Computed values

formula & case & functional & remark & result \\
\hline
the aqueous cleavage of the Si-O bond of Si(OSiH3)2(OH)-OSiH3 (a cluster model of SiO2) by H3PO4 & 3 further explicit waters, etchant at 1 mol/L, associative path & ωB97M-V/SMD//B3LYP-D4 & this method missed its lab check; the change with temperature is unreliable & Gibbs energy barrier at 80 °C (largest rise from the reactants or any minimum reached first) 87.2 kJ/mol; log10 of the Eyring rate per bond in s⁻¹ (80 °C, 1 mol/L of etchant) 0.0; Gibbs energy barrier at 160 °C (largest rise from the reactants or any minimum reached first) 105.4 kJ/mol; log10 of the Eyring rate per bond in s⁻¹ (160 °C, 1 mol/L of etchant) 0.2 \\
attack by H3PO4(aq) on the SiON model cluster Si(NH2)(OH)2-OSiH3 with rupture of the Si–O bond & associative pathway, 3 additional explicit waters, etchant concentration 1 mol/L & ωB97M-V/SMD//B3LYP-D4 & this method missed its lab check; the change with temperature is unreliable; probably overstates the barrier, as another protonated group would leave first & Gibbs energy barrier at 80 °C (largest rise from the reactants or any minimum reached first) 67.6 kJ/mol; log10 of the Eyring rate per bond in s⁻¹ (80 °C, 1 mol/L of etchant) 2.9; Gibbs energy barrier at 160 °C (largest rise from the reactants or any minimum reached first) 68.0 kJ/mol; log10 of the Eyring rate per bond in s⁻¹ (160 °C, 1 mol/L of etchant) 4.8 \\
aqueous cleavage of the Si-Si bond of SiH2(OH)-SiH2PH2 (a cluster model of phosphorus-doped silicon) by HF & associative pathway, 3 additional explicit waters, etchant concentration 1 mol/L & ωB97M-V/SMD//B3LYP-D4 & this method missed its lab check; the change with temperature is unreliable & Gibbs energy barrier at 80 °C (largest rise from the reactants or any minimum reached first) 92.7 kJ/mol; log10 of the Eyring rate per bond in s⁻¹ (80 °C, 1 mol/L of etchant) -0.8 \\
wet-etch step in which HF and H3O⁺ in water jointly break the B-N bond of the SiBN cluster model B(OH)2-NHSiH3 & 3 additional explicit water molecules, 1 M preassociated etchant, associative pathway & ωB97M-V/SMD//B3LYP-D4 & this method missed its lab check; the change with temperature is unreliable & Gibbs energy barrier at 80 °C (largest rise from the reactants or any minimum reached first) 43.7 kJ/mol; log10 of the Eyring rate per bond in s⁻¹ (80 °C, 1 mol/L of preassociated etchant) 6.4 \\
bond-cleaving attack of water, assisted by F⁻, on the Si–N bond of the Si3N4 cluster model Si(NH2)2F-NHSiH3 in the aqueous phase & associative pathway, 3 additional explicit waters, etchant concentration 1 mol/L & ωB97M-V/SMD//B3LYP-D4 & this method missed its lab check; the change with temperature is unreliable; probably overstates the barrier, as another protonated group would leave first; ωB97M-V's Si-N barriers are far below those from measured etch rates & Gibbs energy barrier at 80 °C (largest rise from the reactants or any minimum reached first) 73.6 kJ/mol; log10 of the Eyring rate per bond in s⁻¹ (80 °C, 1 mol/L of etchant) 2.0 \\
aqueous cleavage of the Si-N bond of Si(OH)2-NH in the ring Si(OH)2NH(SiH2NH)3 (a cluster model of silicon nitride) by HF with H3O⁺ & 3 additional explicit water molecules, 1 M preassociated etchant, associative pathway & ωB97M-V/SMD//B3LYP-D4 & this method missed its lab check; the change with temperature is unreliable; ωB97M-V's Si-N barriers are far below those from measured etch rates & Gibbs energy barrier at 80 °C (largest rise from the reactants or any minimum reached first) 39.4 kJ/mol; log10 of the Eyring rate per bond in s⁻¹ (80 °C, 1 mol/L of preassociated etchant) 7.0 \\
HF-induced Si-Br cleavage in Si(SiH3)3-Br (halogen-etched Si cluster model, aqueous) & 1 further explicit water, etchant at 1 mol/L, associative path & ωB97M-V/SMD//B3LYP-D4 & this method missed its lab check; the change with temperature is unreliable; rough, as its top isn't a saddle & Gibbs energy barrier at 80 °C (largest rise from the reactants or any minimum reached first) 89.8 kJ/mol; log10 of the Eyring rate per bond in s⁻¹ (80 °C, 1 mol/L of etchant) -0.4 \\
aqueous cleavage of the In-O bond of In(OH)2(H2O)-OSn(OH)3 (a cluster model of an oxide of In, Ga, Zn or Sn, such as IGZO or ITO) by acid hydrolysis with H3O⁺ & 3 additional explicit water molecules, 1 M etchant, hydrolysis & ωB97M-V/SMD//B3LYP-D4 & this method missed its lab check; the change with temperature is unreliable; the metal has fewer neighbors than in many solids, so may react far more easily than its film; the metal may hold too few waters; ωB97M-V's barriers on metals are below measured ones; forms with a further bridge, which can be much lower, were left out & Gibbs energy barrier at 80 °C (largest rise from the reactants or any minimum reached first) 54.3 kJ/mol; log10 of the Eyring rate per bond in s⁻¹ (80 °C, 1 mol/L of etchant) 4.8; Gibbs energy barrier at 160 °C (largest rise from the reactants or any minimum reached first) 58.0 kJ/mol; log10 of the Eyring rate per bond in s⁻¹ (160 °C, 1 mol/L of etchant) 6.0 \\
HF2⁻-induced Si–N scission of Si(OSiH3)2(NH2)-NHSiH3 (SiON cluster model) in water & associative pathway, 3 additional explicit waters, etchant concentration 1 mol/L & ωB97M-V/SMD//B3LYP-D4 & this method missed its lab check; the change with temperature is unreliable; probably overstates the barrier, as another protonated group would leave first; ωB97M-V's Si-N barriers are far below those from measured etch rates & Gibbs energy barrier at 80 °C (largest rise from the reactants or any minimum reached first) 51.2 kJ/mol; log10 of the Eyring rate per bond in s⁻¹ (80 °C, 1 mol/L of etchant) 5.3 \\
aqueous cleavage of the Hf-O bond of Hf(OH)3-OY(OH)2(H2O) (a cluster model of doped or mixed HfO2) by HF & extra explicit waters: 3, etchant: 1 M, path: new group binds to the metal first & ωB97M-V/SMD//B3LYP-D4 & this method missed its lab check; the change with temperature is unreliable; the metal has fewer neighbors than in many solids, so may react far more easily than its film; the metal may hold too few waters; ωB97M-V's barriers on metals are below measured ones; forms with a further bridge, which can be much lower, were left out & Gibbs energy barrier at 80 °C (largest rise from the reactants or any minimum reached first) 63.1 kJ/mol; log10 of the Eyring rate per bond in s⁻¹ (80 °C, 1 mol/L of etchant) 3.5 \\
wet-etch step in which HF and H3O⁺ in water jointly break the Sc-O bond of the Sc2O3 cluster model Sc(OH)2(H2O)-OSc(OH)2(H2O) & 3 additional explicit water molecules, 1 M preassociated etchant, incoming ligand binds to the metal first & ωB97M-V/SMD//B3LYP-D4 & this method missed its lab check; the change with temperature is unreliable; the metal has fewer neighbors than in many solids, so may react far more easily than its film; the metal may hold too few waters; ωB97M-V's barriers on metals are below measured ones; forms with a further bridge, which can be much lower, were left out & Gibbs energy barrier at 80 °C (largest rise from the reactants or any minimum reached first) 59.7 kJ/mol; log10 of the Eyring rate per bond in s⁻¹ (80 °C, 1 mol/L of preassociated etchant) 4.0 \\
rupture of the Si–N linkage of SiF3-N(SiH3)2, a molecular model of silicon nitride, by F⁻ together with NH4⁺ in aqueous medium & 3 additional explicit water molecules, 1 M preassociated etchant, associative pathway & ωB97M-V/SMD//B3LYP-D4 & this method missed its lab check; the change with temperature is unreliable; ωB97M-V's Si-N barriers are far below those from measured etch rates & Gibbs energy barrier at 80 °C (largest rise from the reactants or any minimum reached first) 41.1 kJ/mol; log10 of the Eyring rate per bond in s⁻¹ (80 °C, 1 mol/L of preassociated etchant) 6.8 \\
the aqueous cleavage of the Si-N bond of Si(NH2)2F-NHSiH3 (a cluster model of silicon nitride) by water (helped by H3PO4) & 3 further explicit waters, etchant at 1 mol/L, associative path & ωB97M-V/SMD//B3LYP-D4 & this method missed its lab check; the change with temperature is unreliable; probably overstates the barrier, as another protonated group would leave first; ωB97M-V's Si-N barriers are far below those from measured etch rates & Gibbs energy barrier at 80 °C (largest rise from the reactants or any minimum reached first, even off the path) 90.1 kJ/mol; log10 of the Eyring rate per bond in s⁻¹ (80 °C, 1 mol/L of etchant) -0.5; Gibbs energy barrier at 160 °C (largest rise from the reactants or any minimum reached first, even off the path) 90.4 kJ/mol; log10 of the Eyring rate per bond in s⁻¹ (160 °C, 1 mol/L of etchant) 2.1 \\
F⁻-mediated splitting of Ga(OH)2(H2O)-OGa(OH)2(H2O) (Ga2O3 model cluster) at its Ga–O bond under aqueous conditions & extra explicit waters: 3, etchant: 1 M, path: new group binds to the metal first & ωB97M-V/SMD//B3LYP-D4 & this method missed its lab check; the change with temperature is unreliable; the metal has fewer neighbors than in many solids, so may react far more easily than its film; the metal may hold too few waters; ωB97M-V's barriers on metals are below measured ones; forms with a further bridge, which can be much lower, were left out & Gibbs energy barrier at 80 °C (largest rise from the reactants or any minimum reached first) 43.2 kJ/mol; log10 of the Eyring rate per bond in s⁻¹ (80 °C, 1 mol/L of etchant) 6.5 \\
aqueous cleavage of the Si-O bond of Si(OH)3-OSiH3 (a cluster model of SiO2) by water (helped by NH4⁺) & associative pathway, 3 additional explicit waters, etchant concentration 1 mol/L & ωB97M-V/SMD//B3LYP-D4 & this method missed its lab check; the change with temperature is unreliable & Gibbs energy barrier at 80 °C (largest rise from the reactants or any minimum reached first) 99.4 kJ/mol; log10 of the Eyring rate per bond in s⁻¹ (80 °C, 1 mol/L of etchant) -1.8 \\
the aqueous cleavage of the Si-N bond of Si(NH2)2F-NHSiH3 (a cluster model of silicon nitride) by F⁻ & 2 further explicit waters, etchant at 1 mol/L, associative path & ωB97M-V/SMD//B3LYP-D4 & this method missed its lab check; the change with temperature is unreliable; ωB97M-V's Si-N barriers are far below those from measured etch rates & Gibbs energy barrier at 80 °C (largest rise from the reactants or any minimum reached first, even off the path) 82.3 kJ/mol; log10 of the Eyring rate per bond in s⁻¹ (80 °C, 1 mol/L of etchant) 0.7 \\